With PET-OMat-S (machine-learned potential), we obtain for Al1 Ba2 Ga1 Pd6 in #148 a shear modulus (Hill average) of 18.52 GPa, a Young's modulus (Hill average) of 49.97 GPa, an elastic constant C11 of 100.7 GPa, an elastic constant C12 of 42.04 GPa, an elastic constant C13 of 33.50 GPa and an elastic constant C33 of 81.18 GPa.
Calculations on the (11-20) facet of Hg1 P2 in #194 (6.6 Å thick) with HSE06 hybrid DFT (remark: doubtful: this k-mesh is coarse for a metal) yield a work function of 5.09 eV.
Calculations on an atomically thin sheet of S3 Te1 W2 in #12 (3-layer) with r2SCAN+D3(BJ) yield a mean electron effective mass of 0.54 m_e.
With DFT-LDA, we obtain for the (110) facet of Ag4 Co1 Sc5 in #123 (4.6 Å thick) (remark: doubtful: it includes the strain energy of another functional's geometry) a surface energy of 1.46 J/m2.